Computed values

Na2MgSiO4 (space group Pc, monoclinic) | DFT (r2SCAN) | NLO coefficient d_powder: 0.22 pm/V | maximum SHG coefficient d for parallel pump and harmonic polarizations: 0.43 pm/V | Miller's delta: 0.076 pm/V
BaCuAsS4 (space group I-4, tetragonal) | DFT (r2SCAN) | NLO coefficient d_powder: 96.4 pm/V | maximum SHG coefficient d for parallel pump and harmonic polarizations: 132 pm/V | Miller's delta: 0.620 pm/V